{"compound": "CsPbBr2I", "space_group": "P4/mmm, tetragonal", "system": "(100) plane strained biaxially by +1.6%", "method": "PBE+D3", "strain energy [meV atom⁻¹]": 3.541, "average in-plane stress (σxx + σyy)/2 (tensile > 0) [GPa]": 0.749}
{"compound": "molybdenum monoarsenide (MoAs)", "space_group": "I41md, tetragonal", "system": "(001) plane strained biaxially by -1%", "method": "DFT (PBE)", "V/N [Å3/atom]": 16.4}
{"compound": "ordered Hf0.5Zr0.5O2", "space_group": "P-4m2, tetragonal", "system": "(001) plane strained biaxially by -1.2%", "method": "DFT (PBE)", "V/N [Å3/atom]": 11.2}
{"compound": "indium gallium aluminum antimonide InGa3AlSb5", "space_group": "Imm2, orthorhombic", "system": "(001) plane strained biaxially by -2.4%", "method": "MACE-MPA-0 (machine-learned potential)", "V/N [Å3/atom]": 30.3}